According to DFT-r2SCAN, palladium (Pd) (Fm-3m, no. 225) (under (111)[11-2] shear, all other stress components relaxed) (remark: a lower, probably false magnetic state was set aside) has a bond length d of the most stretched Pd–Pd pair at a shear strain of 14% of 2.933 angstrom, a bond length d of the most stretched Pd–Pd pair at a shear strain of 17.5% of 2.979 angstrom, a bond length d of the most stretched Pd–Pd pair at a shear strain of 18.4% of 2.990 angstrom, a bond length d of the most stretched Pd–Pd pair at a shear strain of 19.2% of 3.002 angstrom, a bond length d of the most stretched Pd–Pd pair at a shear strain of 21% of 3.026 angstrom and a bond length d of the most stretched Pd–Pd pair at a shear strain of 24.5% of 3.078 angstrom.